Computed values

OH-terminated amorphous HfO2 (6.7 OH nm⁻²), reaction Hf(NMe2)4 → HfC8H24N4(H)* (in which the surface's O-H bond parts, with what it took from the surface in brackets; Hf(NMe2)4 = tetrakis(dimethylamido)hafnium) at a full inhibitor layer of (3-aminopropyl)triethoxysilane (bound by APTES + H* → SiC7H18NO2* + C2H6O; 1.7 per nm²), less one molecule per cell,, 1.19 nm² surface unit cell, gas-phase pressure of 10 Pa by transition-state theory on HSE06-D3(BJ)//r2SCAN+rVV10 (remark: not checked against measurements; from a constrained structure, not a true saddle; one patch of a glass that a learned potential made; the reference layer relaxed to a lower form; with estimated vibrations) => log10 of the forward rate constant from the adsorbed state (s⁻¹) at 250 °C 9.1